Calculated properties

## BaCa2PtO5 (Immm)
DFT (r2SCAN) results
volume: 14.1 Å³/atom

## GeIrSe (P2<sub>1</sub>/c)
DFT (r2SCAN) results
volume: 18.1 Å³/atom